DFT results

4H-SiC (#186), Ni substitutional on Si (NiSi), 2b site, CN = 4 (C), d_avg = 1.89 Å by HSE06 → nearest-neighbor Ni-C distance (charge state +1) 1.91 angstrom, magnitude of the Ni displacement from its lattice site for defect charge +1 0.04 angstrom, nearest-neighbor Ni-C distance (charge state -2) 2.01 angstrom, magnitude of the Ni displacement from its lattice site for defect charge -2 0.04 angstrom